First-principles data

crystal  symmetry  theory  remark  bulk modulus divided by modulus of rigidity  speed of sound (longitudinal) [km/s]  S-wave velocity V_S [km/s]  average speed of sound [km/s]  Debye characteristic temperature [K]  κ_L,min [W/mK]
Sr2PtAg3  Cm  r²SCAN  metallic, and in good metals electrons carry most of the heat  2.98  3.27  1.58  1.77  182  0.43
CaLaTe2  P4/mmm  r2SCAN+rVV10  metallic, and in good metals electrons carry most of the heat  1.83  4.03  2.27  2.52  234  0.46
ZrCoRhSn  F-43m  r²SCAN  metallic, and in good metals electrons carry most of the heat  2.40  5.29  2.74  3.07  359  0.93
CaSn(AsO4)2  C2/m  r²SCAN  -  1.51  5.23  3.10  3.43  429  1.1